Q: What does a collision-limit estimate on CCSD(T)//PBE0-D3(BJ) give for the gas-phase reaction Zr(NH2)(OMe)3 → Zr(NH2)(OMe)2 + OMe (remark: not checked against measurements)?
A: The log10 k$_∞$ (s⁻¹), upper bound, 200 °C is -32.9, the log10 k$_∞$ (s⁻¹), upper bound, 300 °C is -23.8 and the log10 k$_∞$ (s⁻¹), upper bound, 400 °C is -17.3.

Q: What does a collision-limit estimate on r2SCAN-D4//PBE0-D3(BJ) give for the gas-phase reaction [Rh(CO)4]2 → 2 Rh(CO)4 (remark: not checked against measurements; the dimer is a loose pair)?
A: The log10 k$_∞$ (s⁻¹), upper bound, 200 °C is 2.1, the log10 k$_∞$ (s⁻¹), upper bound, 300 °C is 5.3 and the log10 k$_∞$ (s⁻¹), upper bound, 400 °C is 7.5.

Task: estimate the a collision-limit estimate on r2SCAN-D4//PBE0-D3(BJ) result for the gas-phase reaction FeF → Fe + F (remark: not checked against measurements; a ground state's spin is unsure).
Answer: log10 k$_∞$ (s⁻¹), upper bound, 200 °C -39.1, log10 k$_∞$ (s⁻¹), upper bound, 300 °C -29.6 and log10 k$_∞$ (s⁻¹), upper bound, 400 °C -23.0

Task: estimate the a collision-limit estimate on ωB97M-V//PBE0-D3(BJ) result for the gas-phase reaction GaH2(OH) → GaH(OH) + H (remark: not checked against measurements).
Answer: log10 k$_∞$ (s⁻¹), upper bound, 200 °C -19.7, log10 k$_∞$ (s⁻¹), upper bound, 300 °C -13.4 and log10 k$_∞$ (s⁻¹), upper bound, 400 °C -8.9

Q: What does a collision-limit estimate on PBE0-D3(BJ) give for the gas-phase reaction Fe(CO)4(NMe3) → Fe(CO)4 + NMe3 (remark: not checked against measurements; a ground state's spin is unsure)?
A: The log10 k$_∞$ (s⁻¹), upper bound, 200 °C is 9.8, the log10 k$_∞$ (s⁻¹), upper bound, 300 °C is 11.7 and the log10 k$_∞$ (s⁻¹), upper bound, 400 °C is 13.0.

Task: estimate the a collision-limit estimate on ωB97M-V//PBE0-D3(BJ) result for the gas-phase reaction InCl2(OCH2CF3) → InCl2 + OCH2CF3 (remark: not checked against measurements).
Answer: log10 k$_∞$ (s⁻¹), upper bound, 200 °C -13.9, log10 k$_∞$ (s⁻¹), upper bound, 300 °C -8.0 and log10 k$_∞$ (s⁻¹), upper bound, 400 °C -3.8

Q: What does a collision-limit estimate on PBE0-D3(BJ) give for the gas-phase reaction IrCp(CO)(NCMe) → IrCp(CO) + MeCN (NCMe: acetonitrile) (remark: not checked against measurements; a ground state's spin is unsure)?
A: The log10 k$_∞$ (s⁻¹), upper bound, 200 °C is 0.1, the log10 k$_∞$ (s⁻¹), upper bound, 300 °C is 3.2 and the log10 k$_∞$ (s⁻¹), upper bound, 400 °C is 5.4.

Q: What does a collision-limit estimate on r2SCAN-D4//PBE0-D3(BJ) give for the gas-phase reaction [ZnMeCl]2 → 2 ZnMeCl (remark: not checked against measurements)?
A: The log10 k$_∞$ (s⁻¹), upper bound, 200 °C is 8.3, the log10 k$_∞$ (s⁻¹), upper bound, 300 °C is 9.7 and the log10 k$_∞$ (s⁻¹), upper bound, 400 °C is 10.7.

Task: estimate the a collision-limit estimate on CCSD(T)//PBE0-D3(BJ) result for the gas-phase reaction GaMe2(CF3) → GaMe(CF3) + Me (remark: not checked against measurements).
Answer: log10 k$_∞$ (s⁻¹), upper bound, 200 °C -18.3, log10 k$_∞$ (s⁻¹), upper bound, 300 °C -12.1 and log10 k$_∞$ (s⁻¹), upper bound, 400 °C -7.7

Task: estimate the a collision-limit estimate on ωB97M-V//PBE0-D3(BJ) result for the gas-phase reaction Nb(NtBu)(OtBu)3 → Nb(NtBu)(OtBu)2 + OtBu (remark: not checked against measurements).
Answer: log10 k$_∞$ (s⁻¹), upper bound, 200 °C -28.6, log10 k$_∞$ (s⁻¹), upper bound, 300 °C -19.8 and log10 k$_∞$ (s⁻¹), upper bound, 400 °C -13.6

Q: What does a collision-limit estimate on CCSD(T)//PBE0-D3(BJ) give for the gas-phase reaction IrCp(C2H4)2 → Ir(C2H4)2 + Cp (remark: not checked against measurements)?
A: The log10 k$_∞$ (s⁻¹), upper bound, 200 °C is -20.6, the log10 k$_∞$ (s⁻¹), upper bound, 300 °C is -13.5 and the log10 k$_∞$ (s⁻¹), upper bound, 400 °C is -8.5.

Q: What does a collision-limit estimate on ωB97M-V//PBE0-D3(BJ) give for the gas-phase reaction PbI2 → PbI + I (remark: not checked against measurements; spin-orbit coupling is treated only roughly)?
A: The log10 k$_∞$ (s⁻¹), upper bound, 200 °C is -6.6, the log10 k$_∞$ (s⁻¹), upper bound, 300 °C is -2.7 and the log10 k$_∞$ (s⁻¹), upper bound, 400 °C is 0.0.

Task: estimate the a collision-limit estimate on r2SCAN-D4//PBE0-D3(BJ) result for the gas-phase reaction GaH2(NMe2) → GaH2 + NMe2 (remark: not checked against measurements).
Answer: log10 k$_∞$ (s⁻¹), upper bound, 200 °C -15.8, log10 k$_∞$ (s⁻¹), upper bound, 300 °C -9.7 and log10 k$_∞$ (s⁻¹), upper bound, 400 °C -5.5

Q: What does a collision-limit estimate on CCSD(T)//PBE0-D3(BJ) give for the gas-phase reaction SbCl3(PMe3) → SbCl3 + PMe3 (remark: not checked against measurements)?
A: The log10 k$_∞$ (s⁻¹), upper bound, 200 °C is 12.7.

Q: What does a collision-limit estimate on ωB97M-V//PBE0-D3(BJ) give for the gas-phase reaction Pd(triaz)2 → Pd(triaz) + triaz (triaz: 1,3-diisopropyltriazenido) (remark: not checked against measurements)?
A: The log10 k$_∞$ (s⁻¹), upper bound, 200 °C is -12.1, the log10 k$_∞$ (s⁻¹), upper bound, 300 °C is -6.0 and the log10 k$_∞$ (s⁻¹), upper bound, 400 °C is -1.8.

Task: estimate the a collision-limit estimate on ωB97M(2)//PBE0-D3(BJ) result for the gas-phase reaction HfCl3(NMe2) → HfCl2(NMe2) + Cl (remark: not checked against measurements).
Answer: log10 k$_∞$ (s⁻¹), upper bound, 200 °C -39.7, log10 k$_∞$ (s⁻¹), upper bound, 300 °C -29.9 and log10 k$_∞$ (s⁻¹), upper bound, 400 °C -23.0